Computed values

r2SCAN meta-GGA run on 4H-carborundum, defect pair of C-site F and Si-site Ti, in its lowest form at each charge (remark: not checked against measurements) finished: relaxation volume of the defect with charge +3, electron chemical potential at the VBM = 8.3 Å³, relaxation volume ΔV_rel of the +3 charge state, Fermi energy at the conduction band edge = 9.4 Å³, biaxial strain coefficient of the formation energy ((001) plane, tensile strain positive) in charge state +3, Fermi energy at the valence-band maximum = -350 meV/%, minimum ∂E_form/∂ε over orientations, uniaxial tension along [100] with lateral relaxation, charge state +3, Fermi level at E_v = -148 meV/%, max ∂E_form/∂ε for [100] uniaxial stress, tension positive, maximum taken over orientations, charge state q = +3, ε_F = VBM = -127 meV/%
DD-r2SCAN run on elemental silicon, defect pair of a substitutional Au impurity and a substitutional Sb impurity, in its lowest form at each charge finished: relaxation volume of the defect with charge -1, electron chemical potential at the VBM = 14.9 Å³, relaxation volume ΔV_rel of the -1 charge state, Fermi energy at the conduction band edge = 17.6 Å³, lowest (most negative or least positive) strain derivative of the formation energy among defect orientations, (001) biaxial tension, charge state -1, Fermi level at the valence band maximum = -159 meV/%, biaxial strain coefficient of the defect formation energy ((001) plane, tensile positive), highest value over all orientations, charge state -1, Fermi energy at the valence-band edge = -95 meV/%, minimum ∂E_form/∂ε over orientations, uniaxial tension along [110] with lateral relaxation, charge state -1, Fermi level at E_v = -97 meV/%, max ∂E_form/∂ε for [110] uniaxial stress, tension positive, maximum taken over orientations, charge state q = -1, ε_F = VBM = -19 meV/%
r2SCAN meta-GGA run on MoN (Pnma), interstitial Cl, most stable site, Cl takes a site of N and pushes that atom out, Cl next to 6 Mo and 7 N, host N displaced off the lattice sites (remark: rough, from a coarse k-mesh) finished: relaxation volume = 19.6 Å³
HSE06 hybrid DFT run on wurtzite ZnO (P63mc), S on O's site, in its lowest form at each charge (remark: not checked against measurements) finished: Ω_rel at q = 0 = 12.3 Å³, biaxial strain coefficient of the formation energy, (001) plane, tensile strain positive, charge state q = 0 = -111 meV/%, ∂E_form/∂ε for [100] uniaxial loading with free lateral relaxation, tensile strain positive, charge 0 = -31 meV/%
r2SCAN meta-GGA run on rutile tin(IV) oxide (P4₂/mnm, #136), defect pair of Sn-site Sb and Sn-site Zn, in its lowest form at each charge (remark: not checked against measurements) finished: relaxation volume of the defect with charge -1, electron chemical potential at the VBM = -1.7 Å³, relaxation volume ΔV_rel of the -1 charge state, Fermi energy at the conduction band edge = -10.3 Å³, biaxial strain coefficient of the formation energy ((001) plane, tensile strain positive) in charge state -1, Fermi energy at the valence-band maximum = 8 meV/%, formation energy change per unit tensile strain under [100] uniaxial stress, q = -1, E_F at the valence band maximum = 2 meV/%
HSE06 hybrid DFT run on monoclinic hafnium dioxide, defect pair of O-site S and an interstitial Cu atom, in its lowest form at each charge (remark: not checked against measurements) finished: relaxation volume of the defect with charge -1, electron chemical potential at the VBM = 20.3 Å³, relaxation volume ΔV_rel of the -1 charge state, Fermi energy at the conduction band edge = 20.2 Å³, biaxial strain coefficient of the formation energy ((001) plane, tensile strain positive) in charge state -1, Fermi energy at the valence-band maximum = -285 meV/%, formation energy change per unit tensile strain under [100] uniaxial stress, q = -1, E_F at the valence band maximum = -204 meV/%
DD-r2SCAN run on wurtzite AlN (P63mc), Sc on Al's site next to interstitial N, in its lowest form at each charge (remark: not checked against measurements) finished: relaxation volume of the defect with charge -1, electron chemical potential at the VBM = 16.7 Å³, relaxation volume ΔV_rel of the -1 charge state, Fermi energy at the conduction band edge = 9.7 Å³, biaxial strain coefficient of the formation energy ((001) plane, tensile strain positive) in charge state -1, Fermi energy at the valence-band maximum = -603 meV/%, minimum ∂E_form/∂ε over orientations, uniaxial tension along [100] with lateral relaxation, charge state -1, Fermi level at E_v = -216 meV/%, max ∂E_form/∂ε for [100] uniaxial stress, tension positive, maximum taken over orientations, charge state q = -1, ε_F = VBM = -213 meV/%
DD-r2SCAN run on theta-Al2O3 (C2/m), Mg on Al's site next to Mg on Al's site, in its lowest form at each charge (remark: not checked against measurements) finished: Ω_rel at q = 0 = 12.3 Å³
r2SCAN meta-GGA run on monoclinic ZrO2 (P21/c), Nb on Zr's site next to interstitial H, in its lowest form at each charge (remark: not checked against measurements) finished: relaxation volume of the defect with charge +1, electron chemical potential at the VBM = -2.8 Å³, relaxation volume ΔV_rel of the +1 charge state, Fermi energy at the conduction band edge = -2.7 Å³
HSE06 hybrid DFT run on aluminium arsenide, interstitial Au atom, in the lowest form on its migration path (remark: a rival form or path lies close; not checked against measurements) finished: relaxation volume of the defect with charge +1, electron chemical potential at the VBM = 18.5 Å³, relaxation volume ΔV_rel of the +1 charge state, Fermi energy at the conduction band edge = 15.1 Å³
HSE06 hybrid DFT run on monoclinic gallia, defect pair of Ga-site Li and Ga-site Zr, in its lowest form at each charge (remark: not checked against measurements) finished: Ω_rel at q = 0 = 8.7 Å³
r2SCAN meta-GGA run on cubic carbon (Fd-3m, #227), defect pair of a substitutional Al impurity and a substitutional S impurity, in its lowest form at each charge finished: relaxation volume of the defect with charge -1, electron chemical potential at the VBM = 19.3 Å³, relaxation volume ΔV_rel of the -1 charge state, Fermi energy at the conduction band edge = 18.5 Å³, lowest (most negative or least positive) strain derivative of the formation energy among defect orientations, (001) biaxial tension, charge state -1, Fermi level at the valence band maximum = -1250 meV/%, biaxial strain coefficient of the defect formation energy ((001) plane, tensile positive), highest value over all orientations, charge state -1, Fermi energy at the valence-band edge = -832 meV/%, minimum ∂E_form/∂ε over orientations, uniaxial tension along [110] with lateral relaxation, charge state -1, Fermi level at E_v = -915 meV/%, max ∂E_form/∂ε for [110] uniaxial stress, tension positive, maximum taken over orientations, charge state q = -1, ε_F = VBM = -319 meV/%
r2SCAN meta-GGA run on zinc-blende GaAs (F-43m), interstitial N, in its lowest form at each charge (remark: the spin is unsure) finished: relaxation volume of the defect with charge +1, electron chemical potential at the VBM = 12.7 Å³, relaxation volume ΔV_rel of the +1 charge state, Fermi energy at the conduction band edge = 30.4 Å³, lowest (most negative or least positive) strain derivative of the formation energy among defect orientations, (001) biaxial tension, charge state +1, Fermi level at the valence band maximum = -139 meV/%, biaxial strain coefficient of the defect formation energy ((001) plane, tensile positive), highest value over all orientations, charge state +1, Fermi energy at the valence-band edge = 81 meV/%, minimum ∂E_form/∂ε over orientations, uniaxial tension along [110] with lateral relaxation, charge state +1, Fermi level at E_v = -68 meV/%, max ∂E_form/∂ε for [110] uniaxial stress, tension positive, maximum taken over orientations, charge state q = +1, ε_F = VBM = 100 meV/%
r2SCAN meta-GGA run on gallium mononitride, defect pair of Ga-site Mn and a missing N atom, in its lowest form at each charge (remark: not checked against measurements) finished: Ω_rel at q = 0 = -1.3 Å³, biaxial strain coefficient of the formation energy, (001) plane, tensile strain positive, charge state q = 0 = 33 meV/%, ∂E_form/∂ε for [100] uniaxial loading with free lateral relaxation, tensile strain positive, charge 0 = 11 meV/%
HSE06 hybrid DFT run on cubic BAs (F-43m), Be on B's site next to a vacancy of B, in its lowest form at each charge (remark: the spin is unsure; not checked against measurements) finished: Ω_rel at q = 0 = 3.1 Å³, (dE_f/dε_∥)_min over orientations, (001) biaxial strain, tension positive, q = 0 = -126 meV/%, maximum dE_f/dε over defect orientations for biaxial tensile strain in the (001) plane, charge state 0 = 122 meV/%, strain sensitivity of the defect formation energy under [110] uniaxial tensile stress, signed minimum over orientations (q = 0) = -70 meV/%, strain sensitivity of the defect formation energy under [110] uniaxial tensile stress, signed maximum over orientations (q = 0) = 117 meV/%
r2SCAN meta-GGA run on cubic Zr₃Al (Pm-3m, #221), defect pair of an interstitial N atom and a missing Zr atom finished: point-defect relaxation volume from a 216-site supercell calculation = -1.8 Å³, shortest defect–Zr distance = 2.17 Å, distance from the N defect atom to the center of the vacant site = 2.14 Å